DFT results

Mg2ZrO4 (Pbam, #55) by GGA-PBEsol → average volume per atom 11.4 Å^3/atom
KCaI2Br (P1, #1), biaxial ε_∥ = +2%, (001) plane by PET-MAD-S 1.6+D3(BJ) (machine-learned potential) → average volume per atom 41.6 Å^3/atom
WVSi4 (P4/nmm, #129) by PET-OMat-S (machine-learned potential) → average volume per atom 13.3 Å^3/atom
GeSi2 (Imma), -0.5% uniaxial strain along [010] by revTPSS → average volume per atom 21.0 Å^3/atom
In3AlAs2Sb2 (Cmm2, #35) by BEEF-vdW → average volume per atom 31.9 Å^3/atom
CsRbLi2Te2 (P4mm, #99) by r²SCAN → average volume per atom 34.3 Å^3/atom
MgO2 (Pa-3), -1.5% uniaxial strain along [001] by GGA-PBEsol → average volume per atom 9.4 Å^3/atom
PtNiGeSi (Pmn21, #31) by HSEsol+SOC → average volume per atom 13.8 Å^3/atom